DFT results

Task: estimate the RPBE//rev-vdW-DF2 result for MoO2F(ads) → MoO2(ads) + F(ads) on Mo(110) at a C precoverage of 7.1 nm⁻² (supercell area of 1.12 nm²) (remark: the surface itself rearranges; the layer rearranges into a higher form than its reference, and a lower one may exist; the layer has a lower arrangement that the search missed; the barrier may be too high, as the path starts above the reactants' lowest state; the search may have missed a lower arrangement of the layer; may include a further rebuilding of the surface; DFT didn't follow the whole path).
Answer: reverse barrier referenced to the products adsorbed separately 1.93 eV

Q: What does HSE06 (relaxed in HSE06) give for interstitial O in amorphous In-Ga-Zn oxide (In:Ga:Zn = 2:1:1) (mean over sites, Fermi level at the conduction band minimum, against ½O2) (remark: a learned potential made the glass; not checked against measurements, and a related check on crystals missed)?
A: The formation energy in charge state 0 is 0.91 eV, the formation energy in charge state -1 is 0.39 eV and the formation energy in charge state -2 is -0.89 eV.

Q: What does scalar-relativistic CCSD(T) give for the Y + Zr system (two neutral atoms in free space) (head-on approach along the lowest potential curve found, at the stated c.m. energy) (remark: not checked against measurements)?
A: The closest-approach distance at 1000 eV is 0.648 Å.

Q: What does ωB97M-V/C-PCM//B3LYP-D4 give for the aqueous cleavage of the Si-O bond of Si(CH2SiH3)(OH)2-OSiH3 (a cluster model of a low-k film or a silane's monolayer) by H3PO4 (3 additional explicit water molecules, 1 M etchant, associative mechanism) (remark: this method missed its lab check; the change with temperature is unreliable)?
A: The log10 of the reaction rate per bond in 1/s from the Eyring equation at 80 °C with 1 M etchant is -2.2 and the log10 of the reaction rate per bond in 1/s from the Eyring equation at 160 °C with 1 M etchant is -1.6.

Q: What does LAK on r²SCAN geometries give for an O atom (bonded to 3 In and 1 Ga; 3.25 Å from the defect) at an O vacancy holding one H (charge -1; as H on metal; the missing O was bonded to 1 In, 2 Ga and 1 Zn; nearest metals Zn at 1.8 Å, Ga at 2.2 Å, Ga at 2.4 Å, In at 2.5 Å and Ga at 2.9 Å) in InGaZnO4 (amorphous) (remark: such values missed their lab check; a learned potential made the glass; it may ionize in a larger cell; metals trap two of the electrons, and in HSE06 such forms are almost never as stable as charge +1; includes a lasting rearrangement of the glass)?
A: The oxygen-17 quadrupolar coupling C_Q is 3.40 MHz.

Task: estimate the LC-ωPBE-D3(BJ)/SMD//B3LYP-D4 with no outer waters result for the aqueous conversion of [Cu(C6H15NO3)(H2O)]⁺ (roughly tetrahedral, singlet, ligand bound by 2 alcohol OH and 1 amine N, protonated at alcohol O and coordinated alcohol O ×2) to [Cu(C6H15NO3)(H2O)2]⁺ (tetrahedral, singlet, ligand bound by 1 alcohol OH and 1 amine N, protonated at alcohol O ×2 and coordinated alcohol O) (balanced by liquid water; ligand, in any protonation state: triethanolamine) (remark: not checked against measurements).
Answer: change in standard Gibbs free energy at 25 °C 28.1 kJ mol⁻¹

Q: What does hybrid DFT (HSE06) give for the H interstitial next to the H interstitial (H_i–H_i) in ferroelectric orthorhombic hafnium oxide (most stable configuration of each charge state) (remark: not checked against measurements)?
A: The (0/-2) charge transition level above the VBM at -1.5% hydrostatic volume change is 4.098 eV, the (0/-2) charge transition level above the VBM at +1.5% hydrostatic volume change is 4.078 eV, the defect level E(0/-2) − Ev, (001) biaxial strain of -2% is 3.964 eV, the defect level E(0/-2) − Ev, (001) biaxial strain of +2% is 4.149 eV, the Fermi level above EV at which the stable charge state changes between 0 and -2, at -1% strain under uniaxial stress along [100] is 4.035 eV and the Fermi level above EV at which the stable charge state changes between 0 and -2, at +1% strain under uniaxial stress along [100] is 4.137 eV.

Task: estimate the rev-vdW-DF2 result for As substituting for one Ti atom 0.6 Å beneath the Si/Ti-terminated (131) surface of C54 TiSi2 (lattice parameters a < b < c, As moves off the lattice site on relaxation) (remark: this method missed its lab check on pure metals; metastable, as the impurity lies lower away from the site).
Answer: substitution energy E_sub with AsH3 gas minus 3/2 H2 as the As reservoir and solid Ti as the Ti reservoir 1.29 eV and segregation energy E_seg with respect to the same type of site at a depth of 4.6 Å (negative if this site is favoured) -1.80 eV

Task: estimate the transition-state theory with Eckart tunneling on ωB97M-V//ωB97X-D3(BJ) result for the metathesis reaction TiCl4(g) + SiH3N(CH3)2(g) → Ti(N(CH3)2)Cl3(g) + SiH3Cl(g) (remark: not checked against measurements).
Answer: log10 k_HPL at 100 °C (k in cm³/molecule/s) -20.8, log10 k_HPL at 200 °C (k in cm³/molecule/s) -19.7, log10 k_HPL at 300 °C (k in cm³/molecule/s) -19.0 and log10 k_HPL at 400 °C (k in cm³/molecule/s) -18.4

Task: estimate the DFT (r2SCAN) result for a missing gallium atom with added H near the interface of amorphous SiO2 on amorphous InGaZnO4 (2.6 Å into the a-InGaZnO4 from interface 1) (remark: one site in one model; this method missed its lab check).
Answer: length of the O-H bond, charge +1 0.986 Å, harmonic O-H stretch wavenumber, charge state +1 3338 1/cm, anharmonic ν(O-H), q = +1 3037 1/cm, harmonic O-D stretch wavenumber at charge state +1 2430 1/cm and anharmonically corrected O-D stretch wavenumber for charge state +1 2273 1/cm

Task: estimate the scalar-relativistic MP2 result for a pair of neutral Sc atoms in vacuum (head-on approach along the lowest potential curve found, at the stated c.m. energy) (remark: not checked against measurements; far from CCSD(T), as second order isn't enough).
Answer: closest-approach distance at 10 eV 1.471 Å

Q: What does transition-state theory on rev-vdW-DF2//r²SCAN+rVV10 (no better than guessing on published processes) give for the initial uptake of bis(tert-butylimido)bis(dimethylamido)molybdenum after the inhibitor (dimethylamino)trimethylsilane (100 Pa; a full layer wherever it stays) on adsorbate-free TiN(100) paired with non-crystalline SiO2 bearing 4.1 OH per square nanometre (gas-phase precursor at a pressure of 10 Pa) (remark: this method missed its lab check on sticking probabilities; first steps on ideal surfaces, not a film's selectivity; one patch of a glass that a learned potential made; the slab has a lower form; this approach missed its lab check on selectivity; uptake on SiO2 is rough; uptake on TiN(100) may be too high)?
A: The log₁₀ of the uptake-rate ratio of TiN(100) to SiO2 at 150 °C is 33.6 and the log₁₀ of the uptake-rate ratio of TiN(100) to SiO2 at 250 °C is 29.5.

Task: estimate the optB88-vdW//rev-vdW-DF2 result for SiBr2CH3 on W(110) (remark: the same calculation in rev-vdW-DF2 missed its lab check; some starts fell apart, so it may be short-lived).
Answer: formation energy relative to CH4(g), SiH4(g), HBr(g) and H2(g) -3.63 eV

Q: What does B2GP-PLYP-D3(BJ)//ωB97X-D3(BJ) give for the gas-phase dissociative ionization e⁻ + SiH3(OSiMe3) → SiH2(OSiMe3)⁺ + H + 2 e⁻ (remark: not checked against measurements)?
A: The minimum energy thermochemically required for the reaction at 0 K is 10.46 eV.

Task: estimate the RPBE + transition-state theory with a kT/h prefactor result for an Ga3≡N• dangling bond near the Al2O3/Al0.25Ga0.75N(0001) interface (1.0 Å into the Al0.25Ga0.75N from interface 2, the N face, (000-1), of Al0.25Ga0.75N against Al2O3, total charge 0, reaction: N-H + H′2 → N-H′ + HH′) (remark: one path at one site in one model; not checked against measurements).
Answer: log10 kf (kf in s⁻¹, ZPE-corrected) at 125 °C -9.8, log10 kf (kf in s⁻¹, ZPE-corrected) at 400 °C -0.3, base-10 logarithm of the reverse rate constant (s⁻¹) including zero-point energy at 125 °C -9.8 and base-10 logarithm of the reverse rate constant (s⁻¹) including zero-point energy at 400 °C -0.3

Q: What does PBEsol + Boltzmann transport with a constant mean free path give for SrHg3 (space group P6_3/mmc) (r²SCAN geometry) (remark: the same calculation in r2SCAN missed its lab check)?
A: The Hall carrier density at 295 K from the absolute value of the average Hall coefficient is 3.70 ×10²² cm⁻³ and the μH/λ at 295 K (mean free path λ in nm) is 1.22 cm² V⁻¹ s⁻¹.

Task: estimate the r²SCAN-D4//ωB97X-D3(BJ) result for the gas-phase ion-pair formation e⁻ + Pd(CO)4 → Pd(CO)3⁻ + CO⁺ + e⁻ (remark: not checked against measurements).
Answer: minimum energy thermochemically required for the reaction at 0 K 13.21 eV

Task: estimate the r²SCAN + T-matrix and Boltzmann transport result for the Li interstitial (Li_i) in BN (boron nitride) (space group F-43m) (defects of charge +1 at 1×10²⁰ cm⁻³, 300 K, single-mode relaxation time approximation, no scattering by free electrons or holes) (remark: this method missed its lab check on dopants that give free carriers; the defect's scattering is probably a little low).
Answer: cut-off frequency below which phonon modes account for 50% of the lattice heat conduction 8.9 THz and phonon MFP Λ at κ_cum/κL = 50% 360 nm

Task: estimate the PBEsol + defect scattering theory result for Co on the Cu site (Co_Cu) in CuAl (space group C2/m) (Cu site, Wyckoff position 4i, nearest neighbor Al at 2.38 Å, β = 125°) (remark: not checked against measurements).
Answer: orientationally averaged specific residual resistivity (dilute limit) 4.38 μΩ cm per at.%

Task: estimate the DFT (r2SCAN) result for HfO2 with the monoclinic P21/c structure, Gd acceptors on 6.25% of the cation sublattice, O-site vacancies (1.56%) providing charge compensation (Hf30Gd2O63 SQS supercell, one configuration, matched to the polar phase's (111) plane at +3% biaxial strain, own lowest-energy orientation) (remark: not checked against measurements).
Answer: εr^S (static, mean) 18.7, strain-clamped static relative permittivity normal to the film, long axis at about 55° and twofold axis at about 55° to the normal, which lies in the obtuse angle 18.7, tr(ε∞)/3 4.59, lowest principal static dielectric constant at constant strain 15.3, middle principal static relative permittivity at fixed strain 19.5 and largest principal static εr at constant strain 21.2

Task: estimate the ωB97M-V//r²SCAN+rVV10 result for the reaction O-H* + ZnEt2 → O-ZnEt* + C2H6 (ZnEt2 = diethylzinc) at a full inhibitor layer of (dimethylamino)trimethylsilane (bound by SiMe3(NMe2) + H* → SiC3H9* + C2H7N; 2.8 per nm²) on amorphous SiO2 film surface with an areal OH density of 4.1/nm² (surface cell area 1.45 nm²) (remark: not checked against measurements; one patch of a glass that a learned potential made; the slab has a lower form).
Answer: ΔETS (vs. separated reactants) 0.46 eV, reaction barrier from the adsorbed state 1.09 eV, energy of the adsorbed products relative to the separated reactants -1.56 eV and E(separated products) − E(separated reactants) -1.26 eV

Q: What does rev-vdW-DF2 give for the loss of one Cl atom from adsorbed AlCl2I to the Al/Ni-terminated NiAl(110) surface, leaving AlClI* and Cl* (remark: this method puts whole depositions too far uphill; a pose with a barely broken bond is lower)?
A: The reaction energy relative to isolated adsorbed species, without coadsorbate interactions is 0.27 eV.

Task: estimate the ωB97X-D3(BJ) result for gaseous As(CF3)2⁻ (singlet, anion of: bis(trifluoromethyl)arsenic).
Answer: ZPE 0.735 eV

Task: estimate the r²SCAN+rVV10 result for a CaTiO3-based perovskite alloy with 4 La on the Ca sublattice and 4 Ga on the Ti sublattice per 8 formula units (single SQS, zero stress, space group P1, pseudocubic axes with a ≤ b ≤ c) (remark: not checked against measurements; the perovskite cell's tilts and polarity may come from its cation order).
Answer: average bond angle at anions shared by neighboring octahedra 157.3 degrees and largest absolute difference between a cell angle and 90° 0.4 degrees